{"formula": "tetragonal WSi₂ (101) with a cubic BaZrO₃ (100) overlayer", "xc": "r2SCAN+rVV10", "remark": "this method missed its lab check", "bulk-crystal DC dielectric constant of the film material in the thickness direction": 50.1, "bulk high-frequency dielectric constant of the film material along the film normal": 4.51}
{"formula": "R-3m YOF(0001) on Im-3m Nb(100)", "xc": "r2SCAN+rVV10", "remark": "this method missed its lab check", "bulk-crystal DC dielectric constant of the film material in the thickness direction": 11.3, "bulk high-frequency dielectric constant of the film material along the film normal": 3.11}